Calculated properties

crystal; system; theory; remark; energy of adsorption on the initially bare film, per H2O (negative when energetically favoured) [eV]
slab model of the tetragonal ZrO2 (001) surface (P42/nmc, free-standing, 2 cation layers); top and bottom surfaces each with 2 H2O added per 26 Å², Miller indices of the 3.6 × 3.6 × 5.2 Å cell; HSE06 on r²SCAN+rVV10 geometries; "the same calculation in r2SCAN+rVV10 missed its lab check; the film left that phase as it relaxed, and what it became depends on the search"; -0.995